Calculated properties

1. iron monoaluminide (FeAl) (P4/mmm): r²SCAN density 5.38 g/cm³, energy above competing phases -11 meV/atom, cohesive energy 4.38 eV/atom, states at Fermi level 0.23 per eV per atom; vs measured: FeAl (Pm-3m): density = 5.56 g/cm³
2. ScTi5N3 (Pmn21): r²SCAN density 4.72 g/cm³, energy above competing phases 51 meV/atom, cohesive energy 6.06 eV/atom, states at Fermi level 0.44 per eV per atom
3. Nb₂MoSb (P4₂/mmc): r²SCAN density 9.48 g/cm³, energy above competing phases 30 meV/atom, cohesive energy 5.48 eV/atom, states at Fermi level 0.49 per eV per atom
4. Ta4MnAl7 (R-3m): r²SCAN density 8.77 g/cm³, energy above competing phases 10 meV/atom, cohesive energy 5.37 eV/atom, states at Fermi level 0.31 per eV per atom
5. ScHf₄TaO₁₂ (P2₁2₁2): HSE density 8.66 g/cm³, energy above competing phases 28 meV/atom
6. Li₃BiMg₂O₆ (C2/m): r²SCAN+rVV10 density 5.27 g/cm³, energy above competing phases -3 meV/atom, cohesive energy 4.50 eV/atom
7. tetragonal BaO2 (I4/mmm): r²SCAN+rVV10 density 5.73 g/cm³, energy above competing phases -208 meV/atom, cohesive energy 4.78 eV/atom; vs measured: density = 5.43 g/cm³ (tetragonal)
8. Y₇Cu₁₆TaO₃₂ (P1): r²SCAN+U density 6.29 g/cm³, energy above competing phases 80 meV/atom
9. Cs₂MgBeAs₂ (Ibam): optB86b-vdW density 4.53 g/cm³, energy above competing phases 85 meV/atom
10. TiZnGa₂ (P4/mmm): r²SCAN density 7.07 g/cm³, energy above competing phases -8 meV/atom, cohesive energy 3.37 eV/atom, states at Fermi level 0.26 per eV per atom
11. TaVAl₂B₈ (Pmma): r²SCAN density 6.06 g/cm³, energy above competing phases 28 meV/atom, states at Fermi level 0.08 per eV per atom
12. Cs₂ZnBe₂Te₄ (Ibam): r²SCAN+rVV10 density 5.02 g/cm³, energy above competing phases 10 meV/atom, cohesive energy 3.13 eV/atom